Computed values

When the gas-phase abstraction SiH2I2 + F → SiHI2 + HF is calculated with PW6B95-D3(BJ) on a saddle from the learned potential OrbMol-v2 (remark: not checked against measurements; DFT didn't confirm this saddle), the transition-state electronic energy relative to the separated reactants (doublet path) is -1.5 kJ/mol. When the gas-phase abstraction Ru(C2H5)Cp(CO)2 + Cl → Ru(CH3CH)Cp(CO)2 + HCl is calculated with PBE0-D3(BJ) on a saddle from the learned potential OrbMol-v2 (remark: not checked against measurements; DFT didn't confirm this saddle), the transition-state electronic energy relative to the separated reactants (doublet path) is -73.3 kJ/mol. We ran r2SCAN-D4 on a saddle from the learned potential OrbMol-v2 on the gas-phase silylation reaction RuCl₄ + Si₂Cl₆ → Ru(SiCl₃)Cl₃ + SiCl₄ (remark: not checked against measurements; DFT didn't confirm this saddle; a ground state's spin is unsure) and found that its transition-state electronic energy relative to the separated reactants (singlet path) is 74.2 kJ/mol. When vapor-phase NH₃ addition to CrO₂Cl₂ producing Cr(NH₂O)(OH)Cl₂ is calculated with ωB97M-V on a saddle from the learned potential OrbMol-v2 (remark: not checked against measurements; DFT didn't confirm this saddle), the transition-state electronic energy relative to the separated reactants (singlet path, step 2 of 2) is 48.1 kJ/mol.